Compound; Space group; Functional; Result
K2Al2O(OH)6; Aea2; DFT-r2SCAN; "hole effective mass along [001] 4.1 m_e; hole mass along the b-axis 7.2 m_e; a-axis hole mass mh,a 15 m_e"
Ba2Cu2O3 (barium copper oxide); C2/m, monoclinic; DFT-r2SCAN; "hole effective mass mh* at 14° from [001] 3.6 m_e; hole mass along the b-axis 8.1 m_e; hole effective mass at 14° from the normal to the bc plane 15 m_e"
CaMn2O6; C2/m; r²SCAN+U; "hole mass 15° off the ab-plane normal 6.1 m_e; hole effective mass at 15 degrees from the crystallographic a direction 13 m_e; hole mass along the b-axis 18 m_e"
Ga2NiGeO6; C2/c, monoclinic; r²SCAN+U; "hole mass along the b-axis 3.7 m_e; effective mass of holes at an angle of 15° to [10−1] 7.7 m_e; effective mass of holes at an angle of 17° to [101] 22 m_e"
GaGe4V20S40; I-4; DFT-r2SCAN; "mh* (ab plane) 31 m_e; hole effective mass along [001] 9.5 m_e"
NaPrFeH6 (sodium praseodymium iron hydride); P3m1, trigonal; DFT-r2SCAN; hole effective mass along [001] 3.3 m_e
Na2MgH4 (sodium magnesium hydride); I4_1/acd, tetragonal; DFT-r2SCAN; "mh* (ab plane) 1.5 m_e; hole effective mass along [001] 0.74 m_e"
CaMnS2O8; C2/m, monoclinic; r²SCAN+U; "a-axis hole mass mh,a 2.9 m_e; hole mass along the b-axis 6.7 m_e; hole effective mass along [001] 33 m_e"